{"formula": "HfO2(-111) (monoclinic, fluorinated, 18.3 F/nm²)", "case": "recoil ejection of HfF from the surface, kick along the outward normal to the group HfF as a whole with ligands that it shared with its neighbours, which has 4 Hf-O, 3 Hf-F and 1 F-Hf bonds to the surface and whose Hf lies 2.72 Å below the highest atom, 1.31 nm² cell at 0 K, one trajectory after a recoil of 22.25 eV, the departing fragment being the kicked atoms with any ligands that hung on them, less any that have broken away", "xc": "r2SCAN molecular dynamics", "remark": "may be off, as the trajectory didn't conserve energy well", "rise of the leaving fragment at t = 96.21 fs [Å]": 3.53, "rise of the leaving fragment at t = 115.67 fs [Å]": 4.03, "rise of the leaving fragment at t = 138.61 fs [Å]": 4.51, "rise of the leaving fragment at t = 165.76 fs [Å]": 5.00, "rise of the leaving fragment at t = 195.29 fs [Å]": 5.56, "rise of the leaving fragment at t = 220.39 fs [Å]": 6.05}